Computed values

[r2SCAN+rVV10] rhombohedral KP₂Sn₂ (#166): Im ε_inter at ħω = 0.5 eV = 0.00, Im ε_inter at ħω = 0.75 eV = 0.01, Im ε_inter at ħω = 1 eV = 2.6, Im ε_inter at ħω = 1.25 eV = 14, Im ε_inter at ħω = 1.5 eV = 6.9, Im ε_inter at ħω = 2 eV = 4.7
[r²SCAN] A15 AuZr₃: Im ε_inter at ħω = 0.5 eV = 68, Im ε_inter at ħω = 0.75 eV = 47, Im ε_inter at ħω = 1 eV = 59, Im ε_inter at ħω = 1.25 eV = 44, Im ε_inter at ħω = 1.5 eV = 43, Im ε_inter at ħω = 2 eV = 24
[r2SCAN+rVV10] Ca6CuN (C2/m): Im ε_inter at ħω = 3 eV = 3.8, Im ε_inter at ħω = 5 eV = 2.3
[r²SCAN] monoclinic Ga₂Ge₄Sr₃ (#12): Im ε_inter at ħω = 0.5 eV = 11, Im ε_inter at ħω = 0.75 eV = 11, Im ε_inter at ħω = 1 eV = 12, Im ε_inter at ħω = 1.25 eV = 18, Im ε_inter at ħω = 1.5 eV = 18, Im ε_inter at ħω = 2 eV = 18